Computed values

Task: estimate the r²SCAN result for LaFe3Al2 [P6/mmm].
Answer: maximum local spin magnetic moment μ_spin within a sphere 2.65 μB

Task: estimate the r2SCAN+rVV10 result for bismuth scandium sulfide (BiScS2) [P2/c].
Answer: reflectance dip wavelength 730 nm and reflectance at the local minimum of the reflection spectrum 27 %

Q: What does r2SCAN+rVV10 give for lanthanum yttrium antimonide (LaY4Sb5) [Immm]?
A: The elastic tensor component C44 is 25.8 GPa, the elastic tensor component C55 is 68.3 GPa and the elastic tensor component C66 is 26.1 GPa.

Task: estimate the r2SCAN+rVV10 result for copper gold indium telluride (CuAu2InTe4) [I-42m].
Answer: ħω_p 3.54 eV, RMS Fermi velocity 5.02 ×10⁵ m/s, product of electrical resistivity ρ and carrier mean free path λ 21.5 ×10⁻¹⁶ Ω m², minimum plasma frequency 3.35 eV, largest intraband plasma frequency 3.64 eV and ρλ along the most favorable axis 20.1 ×10⁻¹⁶ Ω m²